Computed values

compound & space group & method & result \\
\hline
Ba2GaGe3 & Fmmm & r2SCAN meta-GGA & plasma frequency ω_p 3.62 eV; √⟨v_F²⟩ 5.07 ×10⁵ m/s; ρ_0 × λ 20.9 ×10⁻¹⁶ Ω m²; minimum plasma frequency 1.89 eV; largest principal plasma frequency 4.52 eV; resistivity–mean free path product along the best axis 14.0 ×10⁻¹⁶ Ω m² \\
cubic ScPdZn4 & F-43m & r2SCAN meta-GGA & mean atomic volume 15 A^3/atom \\
trigonal BaVAsO6 & P312 & r2SCAN meta-GGA & stiffness coefficient c11 231 GPa; stiffness coefficient c12 120 GPa; stiffness coefficient c13 57.4 GPa; stiffness coefficient c33 134 GPa; stiffness coefficient c44 38.0 GPa; stiffness coefficient c15 -22.9 GPa \\
monoclinic C12H14Br2SiZr & C2/c & r2SCAN+rVV10 & density-of-states mass of conduction electrons 7.9 m0; N_C (300 K) 5.6e+20 cm^-3; energy difference between the first and second conduction bands 0.00 eV; hole effective mass 4.3 m0; m*_DOS,h 6.0 m0; VB effective density of states at 300 K 3.7e+20 cm^-3 \\
BaMnO(BO3) & Pnma & r2SCAN+U & average Bader volume of Ba 23.4 Å³; average Bader volume of Mn 8.4 Å³; average Bader volume of B 1.6 Å³; average Bader volume of O 14.0 Å³ \\
triclinic Mn3V2Si3O12 & P-1 & r2SCAN+U & bulk elastic modulus 162 GPa \\
orthorhombic InTa2Se4 & Imm2 & r2SCAN+rVV10 & occupied Se 4p band center relative to the Fermi level -3.55 eV \\
tetragonal C32H32ClN4O4Ru2 & I-4 & r2SCAN+rVV10 & 2p-projected electron count per N site in the occupied bands 4.0; nitrogen 2p band centre (filled states only, valence band top at zero) -5.49 eV; 1s-projected electron count per H site in the occupied bands 0.7; hydrogen 1s band centre (filled states only, valence band top at zero) -6.31 eV; 4d-projected electron count per Ru site in the occupied bands 6.4; ruthenium 4d band centre (filled states only, valence band top at zero) -2.54 eV \\
tetragonal Sr2PdPt3Sn4 & P-4m2 & r2SCAN meta-GGA & average QTAIM charge of Sr 1.44 e; average QTAIM charge of Pd -0.69 e; average QTAIM charge of Pt -1.35 e; average QTAIM charge of Sn 0.47 e \\
trigonal Sr6Pt2Ag & P-31m & r2SCAN meta-GGA & average QTAIM charge of Sr 1.12 e; average QTAIM charge of Pt -2.25 e; average QTAIM charge of Ag -2.23 e \\
triclinic LiFe(AsO4)(CO3) & P1 & r2SCAN+U & density-of-states mass of conduction electrons 15 m0; N_C (300 K) 1.4e+21 cm^-3; energy distance to the next-lowest conduction band with the same spin orientation 0.23 eV; hole effective mass 27 m0; m*_DOS,h 12 m0; VB effective density of states at 300 K 1.1e+21 cm^-3 \\
orthorhombic Mg6Pt & Cmcm & r2SCAN meta-GGA & stiffness coefficient c44 43.4 GPa; stiffness coefficient c55 22.7 GPa; stiffness coefficient c66 33.7 GPa \\